First-principles data

tetragonal MnNb2Pd (space group P4/mmm) | DFT-r2SCAN | 450 nm reflectance 58 % | 550 nm reflectance 60 % | 633 nm reflectance 63 % | 650 nm reflectance 64 %
rhombohedral BaInPtZn (space group R3m) | DFT-r2SCAN | density of states at the Fermi level with spin-orbit coupling 0.42 per eV per atom
orthorhombic AuBiMg4 (space group Pmc2_1) | DFT-r2SCAN | real part of the dielectric function at 633 nm -0.34 | imaginary relative permittivity (2nk) at 633 nm 28
orthorhombic Cu2PSe3 (space group Imm2) | DFT-r2SCAN | modulus of rigidity (G) 27.7 GPa | Young's modulus (Y) 72.7 GPa | Poisson coefficient 0.31 | crystallographic density D_x 5.32 g/cm3 | bulk modulus (K) 62.6 GPa | A_U 1.2
Ni9Pt2Cu (space group P4/mmm) | DFT-r2SCAN | normalized volume derivative of the magnetic moment, (V/M)(dM/dV) 0.78 | bulk modulus (K) 218 GPa
LaAgMo2O8 (space group I-4) | DFT-r2SCAN | energy offset between the first and second valence bands 0.00 eV
tetragonal Rh5Sc4Ta (space group P4/mmm) | DFT-r2SCAN | PDOS(E_F) of scandium 3d orbitals per eV per atom of Sc 0.28 | PDOS(E_F) of tantalum 5d orbitals per eV per atom of Ta 1.21 | PDOS(E_F) of rhodium 4d orbitals per eV per atom of Rh 0.44
Ni3AlGe (space group P-1) | DFT-r2SCAN | nickel 3d occupation number per atom 8.9 | band center ε_3d − E_F of occupied Ni states -2.11 eV | aluminum 3p occupation number per atom 2.4 | band center ε_3p − E_F of occupied Al states -4.67 eV | germanium 4s occupation number per atom 1.4 | band center ε_4s − E_F of occupied Ge states -9.83 eV
trigonal O6PdRbTe (space group P312) | DFT-r2SCAN | principal EFG component V_zz at the Rb site -7.19 ×10²¹ V/m² | η_Q(Rb) 0.00 | abs(C_Q) for Rb 23.2 MHz | maximum rubidium nuclear quadrupole resonance (NQR) frequency 11.6 MHz | principal EFG component V_zz at the Te site 5.46 ×10²¹ V/m² | η_Q(Te) 0.00
MgZnSn2As4 (space group I-4) | r2SCAN+rVV10 | band center ε_4s − E_VBM of occupied As states -10.63 eV | arsenic 4p occupation number per atom 4.1 | band center ε_4p − E_VBM of occupied As states -2.45 eV
tetragonal AuPt5V4 (space group P4/mmm) | DFT-r2SCAN | maximum local spin magnetic moment μ_spin within a sphere 1.17 μB
cubic AsBr3Eu3 (space group Pm-3m) | r2SCAN+rVV10 | atomic volume 32.1 Å³/atom
monoclinic Pa2RbS8Sb (space group Cm) | r2SCAN+rVV10 | effective electron mass in the b direction 9.4 m₀ | conduction-band effective mass along a 12 m₀
CoFeRh4S8 (space group F-43m) | DFT-r2SCAN | formation energy -0.61 eV per atom
rhombohedral Bi2FeMgO6 (space group R3) | r2SCAN+U shifted to the HSE06 gap | calculated excess of the optical onset over the energy gap 0.16 eV | direct absorption onset at α = 10 μm⁻¹ 1.34 eV | direct-transition absorption coefficient α(589 nm) 5.9 per μm | maximum theoretical PV efficiency for a 0.5-micrometer-thick absorber (direct absorption only) 27.5 %
orthorhombic Cu2S2Se2SiZn (space group Fmm2) | DFT-r2SCAN | principal EFG component V_zz at the Cu site 2.46 ×10²¹ V/m² | η_Q(Cu) 0.36 | abs(C_Q) for Cu 13.1 MHz | maximum copper nuclear quadrupole resonance (NQR) frequency 6.68 MHz | principal EFG component V_zz at the Zn site 2.93 ×10²¹ V/m² | η_Q(Zn) 0.10
orthorhombic CoPSe (space group Pca2_1) | r2SCAN shifted to the HSE06 gap | calculated excess of the optical onset over the energy gap 0.45 eV | direct absorption onset at α = 10 μm⁻¹ 2.29 eV | direct-transition absorption coefficient α(589 nm) 0.00 per μm | maximum theoretical PV efficiency for a 0.5-micrometer-thick absorber (direct absorption only) 14.7 %
orthorhombic AuRb2TaTe4 (space group Fddd) | r2SCAN+rVV10 | abs(C_Q) for Ta 453 MHz | maximum tantalum nuclear quadrupole resonance (NQR) frequency 89.9 MHz | principal EFG component V_zz at the Te site 24.8 ×10²¹ V/m² | η_Q(Te) 0.35
rhombohedral Ba4S6U (space group R-3c) | DFT-HSE06 | calculated direct gap E_g^dir 2.78 eV
orthorhombic Pd5Sc2Sn (space group Pbam) | DFT-r2SCAN | free-carrier plasma frequency 2.98 eV | root-mean-square Fermi velocity 3.06 ×10⁵ m/s | λ × ρ_0 18.2 ×10⁻¹⁶ Ω m² | lowest free-carrier plasma energy 2.61 eV | maximum plasma frequency 3.41 eV | product of resistivity and electron mean free path along the most favourable axis 14.4 ×10⁻¹⁶ Ω m²
tetragonal GeNi4Si3Y2 (space group P-4m2) | DFT-r2SCAN | interband part of Im ε(ω) at a photon energy of 3 eV 9.6 | interband part of Im ε(ω) at a photon energy of 5 eV 9.5
hexagonal Co7Cr (space group P-6m2) | DFT-r2SCAN | small-sphere absorption in water over the 400–700 nm range 8.9 μm²/μm³ | small-sphere absorption in water over the 700–1350 nm range 2.8 μm²/μm³
K3MnO3Se (space group R3c) | DFT-r2SCAN | band-gap shift per unit pressure 9.9 meV/GPa | calculated volume deformation potential of the band gap a_V -0.27 eV | calculated change in the smallest direct energy gap per unit volumetric strain -0.29 eV | normalized volume derivative of the magnetic moment, (V/M)(dM/dV) 0.07 | bulk modulus (K) 27.6 GPa
orthorhombic AsBaCuS3 (space group Pbam) | DFT-r2SCAN | hole effective mass along the b axis 1.1 m₀ | effective mass of holes in the c direction 5.2 m₀ | hole effective mass along the a axis 9.2 m₀